With r²SCAN+rVV10, we obtain for anti-Ruddlesden-Popper Sr4P2O (space group I4/mmm, No. 139) a ρ of 3.90 g/cm^3 and an energy of cohesion of 4.34 eV per atom.
Calculations on ordered HgTe0.75S0.25 (space group P-4m2, No. 115) with r²SCAN+rVV10 yield a volume of 32 Å³ per atom.
With HSEsol, we obtain for TaZn8GaSi6Sb16 (space group I-4, No. 82) (NM calculation) a volume of 27 Å³ per atom.
Calculations on La4YIrSb2 (space group Pnma, No. 62) (NM calculation) with r2SCAN meta-GGA yield a formation energy per atom of -1.1 eV per atom.